Crystal & Symmetry & Functional & Result \\
\hline
La₂RuMnSi₂ & #115 & DFT-PBE & electronic density of states near the Fermi level (within about 0.4 eV) 0.768 states/eV per atom; spin polarisation of the electronic states near the Fermi level -37.97 %; maximum local spin moment 2.405 Bohr magnetons \\
CoNiH₂ & #123 & vdW-DF-cx & electronic density of states near the Fermi level (within about 0.4 eV) 0.790 states/eV per atom; spin polarisation of the electronic states near the Fermi level -50.47 %; maximum local spin moment 0.880 Bohr magnetons \\
ThBiSe & #129 & DFT (r2SCAN) & electronic density of states near the Fermi level (within about 0.4 eV) 0.643 states/eV per atom \\
NaTa₂O₆ & #227 & DFT (r2SCAN) & electronic density of states near the Fermi level (within about 0.4 eV) 0.536 states/eV per atom \\